Calculated properties

Compound; Symmetry; Case; Method; Remark; Result
Al2SbAs; P-4m2; Cu on Al's site, an ordered alloy; HSE06; -; "closest copper–arsenic distance, charge state 0 2.40 Å; displacement of Cu from the lattice site in charge state 0 0.18 Å; closest copper–arsenic distance, charge state -1 2.42 Å; displacement of Cu from the lattice site in charge state -1 0.11 Å; closest copper–arsenic distance, charge state -2 2.41 Å; displacement of Cu from the lattice site in charge state -2 0.08 Å"
atomic H on Si-terminated PtSi(011) (b < a < c setting) with 5.7 F per nm² preadsorbed; -; slab area 1.58 × 10⁻¹⁴ cm² per cell; rev-vdW-DF2; "the surface itself rearranges; the layer rearranges into a lower form than its reference; an adsorbed state may be short-lived"; "Bader charge on the adsorbate (net) -0.04 e; adsorption-induced work function shift Δφ -0.01 eV; highest harmonic vibrational frequency of the adsorbate 1982 cm-1"
amorphous In-Zn oxide (In:Zn = 1:2); -; "O atom (bonded to 2 In and 1 Zn; 3.15 Å from the defect) at an O vacancy holding one H (charge +1; as H on metal; the missing O was bonded to 4 Zn; nearest metals Zn at 1.9 Å, Zn at 1.9 Å, Zn at 2.4 Å, Zn at 3.1 Å and Zn at 3.2 Å)"; HSE06 on r2SCAN geometries; "such values missed their lab check; a learned potential made the glass"; electric quadrupole coupling constant C_Q of the O-17 nucleus 4.37 MHz
the product complex of the gas-phase ligand exchange WO(CH3)3Cl + Al(CH3)3 → WO(CH3)4 + Al(CH3)2Cl; -; singlet; PBE0-D3(BJ)//ωB97X-D3(BJ) (ωB97X-V for some structures); not checked against measurements; enthalpy at 298 K with respect to the infinitely separated reactants -128.7 kJ/mol
adsorbate-free Ir(111); -; "F atom (bonded to Ta; 4.4 Å above the adsorbate-free surface's top heavy atom) of intact adsorbed TaF5, 0.98 nm⁻² coverage"; r2SCAN on r2SCAN+rVV10 geometries; a charge-transfer final state, so the main line may lie higher; "Bader charge on F in the core-hole state, including the charge of the hole 0.04 e; change in adsorbate Bader electron population from the ground state to the core-hole state (overestimates electron transfer) 0.67"
amorphous In-Zn oxide (In:Zn = 2:1); -; "In atom (bonded to 6 O; 3.61 Å from the defect) at an O vacancy holding two H (charge 0; as two H on metals; the missing O was bonded to 1 In and 2 Zn; nearest metals Zn at 2.0 Å, In at 2.1 Å, Zn at 2.3 Å, In at 3.4 Å and In at 3.4 Å)"; LAK on r2SCAN geometries; "such values missed their lab check, which had only other elements; a learned potential made the glass; the sign means little, as η is near 1"; ¹¹⁵In quadrupolar coupling constant C_Q 163 MHz
amorphous mixed oxide of indium, gallium and zinc in the atomic proportions 2:1:2; -; "10 O atoms (those within 4 Å of the defect) at interstitial H (charge -1; as H on metal; nearest metals Zn at 1.6 Å, Ga at 1.8 Å, In at 2.8 Å, In at 3.1 Å and In at 3.3 Å)"; r2SCAN; "not checked against measurements; a learned potential made the glass; usually not the lowest form at this charge; without the cell's charged background, about 0.2 eV higher per unit of positive charge"; mean O 1s binding energy shift in the initial-state approximation, relative to the same atoms without the defect -0.22 eV
reaction Ni(acac)2* → Ni(CH3C(O)CHC(CH2)O)(acac)* + H* on Ni/Si-terminated NiSi(111) precovered with 2.6 N(CH3)2 per nm²; -; 1.54 nm² cell, acac: acetylacetonate; RPBE//rev-vdW-DF2; "the layer rearranges into a higher form than its reference, and a lower one may exist; an adsorbed state may be short-lived; a lower path, on which other bonds change too, may exist; only an estimate, as no saddle converged; the reactant is unbound in this method, so this means little"; forward barrier E_a,fwd, referenced to the adsorbed reactant 1.75 eV
the first intermediate in the aqueous cleavage of the Ge-Si bond of Ge(OH)3-SiH3 (a cluster model of SiGe) by OH⁻ with N(CH3)4⁺; -; "3 further explicit waters, etchant at 1 mol/L, its parts already together, associative path; at this point: adduct"; ωB97M-V/SMD//B3LYP-D4; -; "WBI of the Ge–Si bond to the leaving group 0.89; intrinsic atomic orbital (IAO) charge on the Ge center 1.31 e; IAO-derived partial atomic charge on the Si being displaced 0.35 e"
bare Ru(0001) substrate; -; ordered monolayer of the sulfonic acid C6H6O3S (R-SO3H → RSO3* + ½ H2, R = phenyl), 4.54 × 10¹⁴ molecules/cm², 2 per cell; optB88-vdW on rev-vdW-DF2 geometries; not checked against measurements; grafting energy per molecule from the vapour onto the ungrafted surface (favourable when negative) -2.34 eV
amorphous mixed oxide of indium, gallium and zinc in the atomic proportions 2:1:3; -; "O atom (bonded to 1 In, 1 Ga and 1 Zn; 3.03 Å from the defect) at an O vacancy (charge +2; the missing O was bonded to 2 Ga and 2 Zn; nearest metals Ga at 1.9 Å, Zn at 2.4 Å, Ga at 2.4 Å, Zn at 2.5 Å and Zn at 3.6 Å)"; r2SCAN; "not checked against measurements; a learned potential made the glass; includes a lasting rearrangement of the glass; without the cell's charged background, about 0.2 eV higher per unit of positive charge; with the core hole its sign may differ"; "initial-state O 1s core-level shift (CLS) from the mean O binding energy in the defect-free film -0.28 eV; initial-state O 1s core-level binding energy shift relative to the same atom in the defect-free structure 0.04 eV"
fluorinated monoclinic ZrO2(-111), with 18.0 F per nm²; -; "reaction Zr* + F* + HI(g) → ZrI* + HF(g) at a top Zr atom (originally bonded to 6 F; already out on the surface, 6.4 Å from its lattice site), in a rebuilt form of the surface, 1.33 nm² cell"; rev-vdW-DF2//r2SCAN+rVV10; "not checked against measurements; the surface has many rebuilt forms, and lower ones may exist; the surface is metastable, as it has a lower form"; ΔE_uptake of the ligand 0.40 eV
vacant O site near the amorphous HfO2/monolayer WS2 interface; -; 3.2 Å into the amorphous HfO2 from interface 1, total charge 0, reaction: among the atoms of the O vacancy + H2, a step that breaks Hf-H and forms Hf-H; r2SCAN+rVV10; "one path at one site in one model; the start was held apart, and is no minimum; not checked against measurements"; energy of the final state relative to the initial state -1.38 eV
alpha-gallium mononitride; -; V_Ga-Sc_Ga pair, charge 0, spin 3/2, about Cs symmetry, nucleus: Ga with 4 N at 1.93 to 1.95 Å, 3.89 Å from the atom with the most spin; HSE06; -; "C_Q(⁶⁹Ga) 9.96 MHz; electric field gradient asymmetry parameter 0.24; spin-up minus spin-down electron count in the atom's Voronoi cell -0.002 electrons; l = 0 projected spin population in the atom's PAW sphere -0.005 electrons; atomic p spin population ρ_p (PAW sphere) -0.009 electrons; integrated d spin density inside the atomic PAW sphere 0.010 electrons"
monoclinic BiSbTe3; P2/m; Sr_Bi, ordered compound, μ_i set to the pure elements; HSE06; "an unsure finite-size correction; not checked against measurements"; "formation energy (E_F = E_g/2) -2.90 eV; thermodynamically stable charge state at E_F = E_VBM + E_g/2 -1 e; E_form at the VBM (q = -1) -2.58 eV"
V_Si near the interface of HfO2-capped SiO2 on Si(001); -; in Si, 1.7 Å from interface 1 (upper Si(001) face in contact with SiO2), site coordinated by 4 Si; HSE06; "one site in one model; one charge is only metastable; a nearby site is lower; a lower state of another sort isn't counted; the defect moves or rebonds away from this site; includes a wider rearrangement of the stack; this method missed its lab check"; "vertical (Franck–Condon) transition level from charge state +2 to +1, above E_V of Si 0.17 eV; structural relaxation energy after vertical charging, q = +2 to q = +1 0.21 eV; ΔQ (+2/+1) 2.4 amu^½ Å"
amorphous mixed oxide of indium, gallium and zinc in the atomic proportions 3:1:2; -; "Zn atom (bonded to 4 O; 2.97 Å from the defect) at an O vacancy (charge 0; the missing O was bonded to 3 In and 1 Ga; nearest metals In at 1.5 Å, Ga at 1.8 Å, In at 2.3 Å, In at 2.4 Å and Zn at 3.0 Å)"; r2SCAN; "not checked against measurements; a learned potential made the glass; it may ionize in a larger cell; with the core hole its sign may differ"; "initial-state Zn 1s core-level shift (CLS) from the mean Zn binding energy in the defect-free film 0.28 eV; initial-state Zn 1s core-level binding energy shift relative to the same atom in the defect-free structure 0.13 eV"
amorphous In-Ga-Zn oxide (In:Ga:Zn = 5:1:3); -; "Zn atom (bonded to 5 O; to 4 O without the defect; 2.98 Å from the defect) at an O vacancy with one H 3.7 Å away (charge +1; as H on metal; the missing O was bonded to 3 In and 1 Zn; the metals nearest to the vacant site are Zn at 1.6 Å, In at 2.1 Å, In at 2.6 Å, Zn at 3.0 Å and In at 3.0 Å)"; r2SCAN; "such values missed their lab check; a learned potential made the glass"; "⁶⁷Zn quadrupolar coupling constant C_Q 16.4 MHz; quadrupolar asymmetry parameter η_Q 0.34"
amorphous mixed oxide of indium, gallium and zinc in the atomic proportions 2:3:1; -; 102 O atoms, no defects, quench #3; HSE06 on r2SCAN geometries; "such values missed their lab check; a learned potential made the glass"; "absolute oxygen-17 quadrupolar coupling C_Q averaged over all oxygen atoms 4.08 MHz; mean absolute value of C_Q (e²qQ/h) for ¹⁷O at the 62 sites bound to 3 metal centres 4.98 MHz; mean absolute value of C_Q (e²qQ/h) for ¹⁷O at the 39 sites bound to 4 metal centres 2.69 MHz"
Ge–H bond oxidation in Ge(GeH3)2(OH)-H (Ge cluster model) by aqueous HO2⁻; -; 3 additional explicit water molecules, 1 M etchant, single-step oxidation; B3LYP-D4/C-PCM; "this method missed its lab check; ωB97M-V's barriers for Ge and SiGe are far above those from measured etch rates"; Gibbs free energy increase at 25 °C between the two points that define the ωB97M-V barrier 102.6 kJ/mol
beta-gallium sesquioxide; -; Sn_Ga-Ca_Ga pair, minimum-energy configuration at every charge state; HSEsol; not checked against measurements; "V_rel (q = 0) 17.5 Å³; strain derivative of the formation energy in charge state 0 under tensile biaxial strain in the (001) plane -312 meV/%; strain coefficient of the formation energy for uniaxial stress along [100], tension positive, charge state q = 0 -61 meV/%"
amorphous SrTiO3; -; reaction Ti-O + H2 → Ti-H + H-O of one molecule with one Ti-O bond, at one 1.99 Å bond picked as typical, with the attacked Ti bonded to 5 O, and the leaving O to 2 Ti and 2 Sr at angles of 86°, 97° and 101° to the bond; r2SCAN+rVV10; a learned potential made the glass; zero-point correction ΔE_ZPE for the intact molecule adjacent to the bond before reaction (vs. isolated molecule and pristine glass) 0.19 eV
the gas-phase protolysis Al(CH3)(OH)2 + H2O → Al(OH)3 + CH4; -; -; ωB97X-D3(BJ); -; "r_Al–O (new bond in product 1) 1.69 Å; MBO of the newly formed Al–O bond in product 1 1.23; Hirshfeld atomic charge of aluminum in product 1 0.72 e; r(H–C) for the bond formed in the second product 1.10 Å; Mayer bond order between the newly bonded H and C atoms in the second product 1.00"
the aqueous cleavage of the Si-N bond of Si(NH2)2(OH)-NHSiH3 (a cluster model of silicon nitride) by HF2⁻; -; 2 further explicit waters, etchant at 1 mol/L, associative path; PBE0-D3(BJ)/SMD//B3LYP-D4; "this method missed its lab check; probably overstates the barrier, as another protonated group would leave first; ωB97M-V's Si-N barriers are far below those from measured etch rates"; "Gibbs free energy barrier at 25 °C (largest rise from the reactants or any preceding minimum) 73.9 kJ/mol; log10 of the reaction rate per bond in 1/s from the Eyring equation at 25 °C with 1 M etchant -0.2"